Ti₄MoN₅ (space group I4/m, No. 87); the RPA on the rivals' mixture (on r2SCAN's orbitals); energy above the rivals' mixture by the RPA: 28 meV per atom
NaAgMgGeO4 (space group Pc); r²SCAN; volume: 13.6 Å³ per atom